First-principles data

## trigonal BaO$_{8}$PdV$_{2}$ (P$\bar{3}$), biaxially strained by -2% in the (11$\bar{2}$0) plane
GGA-PBEsol results
cell volume per atom: 13.6 Å^3/atom

## Cd4 S1 Se1 Te2 (P-42m, no. 111), applied [001]–[100] shear of +4.5%
HSE06 results
remark: without LO-TO splitting
maximum zone-center phonon frequency (no LO-TO splitting): 238 1/cm